Simulation summary

SrCrP in P4/nmm | r2SCAN+rVV10 | ΔE_f: -0.8 eV per atom
Mg2ThI6 in P3m1 | r2SCAN+rVV10 | ΔE for I(s) release: 1.82 eV per atom | mass of iodine liberated in step 1 relative to initial sample mass: 48.7 %
Bi₂EuSrLi₂ in P3̄m1, trigonal | r2SCAN meta-GGA | cell volume per atom: 29 Å³ per atom
rhodium(III) oxide hydroxide in Cmc2₁, orthorhombic, without spin polarization | r2SCAN+U+rVV10 | cell volume per atom: 9 Å³ per atom
TiInF₆ in Imma, orthorhombic | r2SCAN meta-GGA | density: 2.90 g/cm3 | formation energy ΔE_cp relative to the most competing phases: 34 meV atom⁻¹ | cohesion energy: 4.74 eV per atom
magnesium carbonate in P2₁3, cubic | r2SCAN meta-GGA | ΔE_f: -2.1 eV per atom [measured: MgCO3 (R-3c): formation enthalpy = -1096 kJ/mol (298 K)]
Au₃CsO₂ in P3̄m1, trigonal | r2SCAN+rVV10 | shear modulus of elasticity: 6 GPa | tensile modulus: 15 GPa
ScNdRb₂Se₄ in R3̄m, rhombohedral | r2SCAN+rVV10 (remark: 4f moments left out) | magnetization M: 0.0 μ_B/atom
AuMn in P4/mmm, tetragonal | DFT (PBE) | ΔE_f: 0.0 eV per atom
GaGdLi in P6̄2m, hexagonal | r2SCAN meta-GGA | cell volume per atom: 22 Å³ per atom
BeHgRb₂F₆ in Fm3̄m, cubic | PBE0 | cell volume per atom: 14 Å³ per atom
YCuS2 in P212121 | HSE06 hybrid DFT | computed E_gap: 2.3 eV
Pd₂RbTe₂ in I4/mmm, tetragonal | r2SCAN+rVV10 | cell volume per atom: 26 Å³ per atom
RbFeOHF₃ in Pnma, orthorhombic | r2SCAN meta-GGA | density: 3.80 g/cm3 | cohesion energy: 4.21 eV per atom
Ba₃Si₂B₆O₁₆ in P1̄, triclinic | r2SCAN meta-GGA | density: 4.22 g/cm3 | cohesion energy: 6.60 eV per atom
NbMoBe4 in F-43m | r2SCAN meta-GGA | density: 5.66 g/cm3 | cohesion energy: 4.83 eV per atom | density of states at the Fermi level: 0.57 per eV per atom